First-principles data

[r²SCAN] an extra Ir atom in amorphous LaAlO3, Fermi level at mid-gap (remark: not checked against measurements; a learned potential made the glass): most stable charge state = 1 e
[PBEsol on r²SCAN geometries] Rh atom inserted into amorphous TiO2, midgap Fermi level (remark: not checked against measurements; a learned potential made the glass): most stable charge state = 3 e
[DD-PBE0 on r²SCAN geometries] Ca atom inserted into amorphous Ta3N5, midgap Fermi level (remark: not checked against measurements; a learned potential made the glass): most stable charge state = 2 e
[PBEsol on r²SCAN geometries] an extra Co atom in amorphous HfAl2O5, Fermi level at mid-gap (remark: not checked against measurements; a learned potential made the glass): most stable charge state = 2 e
[HSE06 on r²SCAN geometries] GaP (space group F-43m, cubic), substitutional In on the Ga site at the Ga core of the undissociated 60° dislocation, Burgers vector 1/2⟨110⟩, line along ⟨110⟩, glide plane (111), core structure: glide set, with a 5/7 ring and a single period, one defect per 15.4 Å of line (remark: not checked against measurements): most stable charge state (at the core, Fermi level at mid-gap) = 0.00 e, most stable charge state (in the bulk, Fermi level at mid-gap) = 0.00 e, transition level above the bulk valence band (0/-1, at the core) = 1.46 eV
[HSE06 on r²SCAN geometries] ZnS (space group F-43m), Li on Zn's site at the S core of the 30° Shockley partial, Burgers vector 1/6⟨112⟩, line along ⟨110⟩, glide plane (111), core structure: glide set, unreconstructed, one defect per 15.2 Å of line (remark: not checked against measurements): most stable charge state (at the core, Fermi level at mid-gap) = 1 e, most stable charge state (in the bulk, Fermi level at mid-gap) = -1 e
[HSE06 on r²SCAN geometries] InP (space group F-43m, cubic), In-site Mn at the 90° P-core Shockley partial, Burgers vector 1/6⟨112⟩, line along ⟨110⟩, glide plane (111), core structure: glide set, with the double-period reconstruction, one defect per 16.7 Å of line (remark: not checked against measurements): most stable charge state (at the core, Fermi level at mid-gap) = -1 e, most stable charge state (in the bulk, Fermi level at mid-gap) = -1 e, transition level above the bulk valence band (0/-1, in the bulk) = 0.11 eV
[HSE06 on r²SCAN geometries] BAs (space group F-43m, cubic), C_As at the As core of the 90° Shockley partial dislocation, Burgers vector 1/6⟨112⟩, line along ⟨110⟩, glide plane (111), core structure: glide set, with the double-period reconstruction, one defect per 13.5 Å of line (remark: not checked against measurements): most stable charge state (at the core, Fermi level 46% of the way up the gap) = -1 e, most stable charge state (in the bulk, Fermi level 46% of the way up the gap) = -1 e
[DD-PBE0 on r²SCAN geometries] an extra Ga atom in amorphous La2Si2O7, Fermi level at mid-gap (remark: not checked against measurements; a learned potential made the glass): most stable charge state = 3 e
[HSE06 on r²SCAN geometries] sp²-bonded amorphous BN with a single Ag interstitial, midgap Fermi level (remark: not checked against measurements; the glass is a bond-switching model; the cell was lower at charge 0, which isn't counted): most stable charge state = 1 e
[r²SCAN] extra beryllium atom in CH2-bridged organosilicate glass (SiCOH) with a CH2 bridge fraction of 0.25, midgap Fermi level (remark: not checked against measurements; the glass is a bond-switching model; no lower charge was tried): most stable charge state = 0.00 e
[r²SCAN] Rh atom inserted into amorphous GeSe, midgap Fermi level (remark: not checked against measurements; a learned potential made the glass): most stable charge state = 0.00 e